| Compound | Space group | System | Functional | Remark | Result |
|---|---|---|---|---|---|
| WN (tungsten mononitride) | Pm-3m, #221 | Re in solid solution, chemical potentials bounded by the elemental phases or spontaneous vacancy formation, competing compounds not considered | PBEsol on r2SCAN geometries | not checked against measurements | equilibrium activation energy of diffusion as an interstitial, from its most stable site (W-rich) 5.83 eV; equilibrium activation energy of diffusion as an interstitial, from its most stable site (N-rich) 6.92 eV |
| NbC (niobium(IV) carbide) | Fm-3m, #225 | Cd in solid solution, chemical potentials bounded by the elemental phases or spontaneous vacancy formation, competing compounds not considered | r²SCAN | not checked against measurements; this route is in doubt | equilibrium activation energy of diffusion as an interstitial, from its most stable site (Nb-rich) 9.49 eV; equilibrium activation energy of diffusion as an interstitial, from its most stable site (C-rich) 9.55 eV |
| NbSi2 | P6222 | dissolved Ag, rich limits set by the pure elements or spontaneous vacancies, ignoring other compounds | r²SCAN | not checked against measurements | equilibrium activation energy of diffusion as an interstitial, from its most stable site (Nb-rich) 4.24 eV; equilibrium activation energy of diffusion as an interstitial, from its most stable site (Si-rich) 3.44 eV |
| TaC | Fm-3m | dissolved Cd, rich limits set by the pure elements or spontaneous vacancies, ignoring other compounds | optB86b-vdW on r2SCAN geometries | not checked against measurements | equilibrium activation energy of diffusion as an interstitial, from its most stable site (Ta-rich) 10.39 eV; equilibrium activation energy of diffusion as an interstitial, from its most stable site (C-rich) 10.99 eV |
| MoC (molybdenum monocarbide) | P-6m2, #187 | Na in solid solution, chemical potentials bounded by the elemental phases or spontaneous vacancy formation, competing compounds not considered | optB86b-vdW on r2SCAN geometries | not checked against measurements | equilibrium activation energy of diffusion as an interstitial, from its most stable site (Mo-rich) 5.32 eV; equilibrium activation energy of diffusion as an interstitial, from its most stable site (C-rich) 5.77 eV |
| Ta2N (tantalum heminitride) | P-31m, #162 | V in solid solution, chemical potentials bounded by the elemental phases or spontaneous vacancy formation, competing compounds not considered | r²SCAN | not checked against measurements | equilibrium activation energy of diffusion as an interstitial, from its most stable site (Ta-rich) 7.14 eV; equilibrium activation energy of diffusion as an interstitial, from its most stable site (N-rich) 8.68 eV |
| TiSi | Pnma | dissolved Zn, rich limits set by the pure elements or spontaneous vacancies, ignoring other compounds | r²SCAN | not checked against measurements | equilibrium activation energy of diffusion as an interstitial, from its most stable site (Ti-rich) 6.36 eV; equilibrium activation energy of diffusion as an interstitial, from its most stable site (Si-rich) 4.75 eV |
| RuSi (ruthenium monosilicide) | Pm-3m, #221 | Cd in solid solution, chemical potentials bounded by the elemental phases or spontaneous vacancy formation, competing compounds not considered | PBEsol on r2SCAN geometries | not checked against measurements; this route is in doubt | equilibrium activation energy of diffusion as an interstitial, from its most stable site (Ru-rich) 9.48 eV; equilibrium activation energy of diffusion as an interstitial, from its most stable site (Si-rich) 8.56 eV |
| IrO2 (iridium(IV) oxide) | P4_2/mnm, #136 | Si in solid solution, chemical potentials bounded by the elemental phases or spontaneous vacancy formation, competing compounds not considered | PBEsol on r2SCAN geometries | not checked against measurements | equilibrium activation energy of diffusion as an interstitial, from its most stable site (Ir-rich) 6.65 eV; equilibrium activation energy of diffusion as an interstitial, from its most stable site (O-rich) 9.30 eV |
| HfB2 | P6/mmm | dissolved Ag, rich limits set by the pure elements or spontaneous vacancies, ignoring other compounds | optB86b-vdW on r2SCAN geometries | not checked against measurements; may not be converged with the cell's size; this route is in doubt | equilibrium activation energy of diffusion as an interstitial, from its most stable site (Hf-rich) 10.04 eV; equilibrium activation energy of diffusion as an interstitial, from its most stable site (B-rich) 11.60 eV |
| CoSi2 (cobalt disilicide) | Fm-3m, #225 | Zn in solid solution, chemical potentials bounded by the elemental phases or spontaneous vacancy formation, competing compounds not considered | optB86b-vdW on r2SCAN geometries | not checked against measurements | equilibrium activation energy of diffusion as an interstitial, from its most stable site (Co-rich) 3.71 eV; equilibrium activation energy of diffusion as an interstitial, from its most stable site (Si-rich) 3.35 eV |
| Ta2C (ditantalum carbide) | P-3m1, #164 | Li in solid solution, chemical potentials bounded by the elemental phases or spontaneous vacancy formation, competing compounds not considered | PBEsol on r2SCAN geometries | not checked against measurements | equilibrium activation energy of diffusion as an interstitial, from its most stable site (Ta-rich) 2.98 eV; equilibrium activation energy of diffusion as an interstitial, from its most stable site (C-rich) 3.98 eV |
| Hf (hafnium metal) | P6_3/mmc, #194 | Ni in solid solution | optB86b-vdW on r2SCAN geometries | the same calculation in r2SCAN missed its lab check; this route is in doubt | equilibrium activation energy of diffusion as an interstitial, from its most stable site 1.12 eV |
| Ti | P63/mmc | dissolved Ir | PBEsol on r2SCAN geometries | the same calculation in r2SCAN missed its lab check | equilibrium activation energy of diffusion as an interstitial, from its most stable site 1.82 eV |
| NiSi2 (nickel disilicide) | Fm-3m, #225 | Co in solid solution, chemical potentials bounded by the elemental phases or spontaneous vacancy formation, competing compounds not considered | optB86b-vdW on r2SCAN geometries | not checked against measurements | equilibrium activation energy of diffusion as an interstitial, from its most stable site (Ni-rich) 3.45 eV; equilibrium activation energy of diffusion as an interstitial, from its most stable site (Si-rich) 4.41 eV |
| Ni2Si | Pnma | dissolved V, rich limits set by the pure elements or spontaneous vacancies, ignoring other compounds | RPBE on r2SCAN geometries | not checked against measurements | equilibrium activation energy of diffusion as an interstitial, from its most stable site (Ni-rich) 4.25 eV; equilibrium activation energy of diffusion as an interstitial, from its most stable site (Si-rich) 4.36 eV |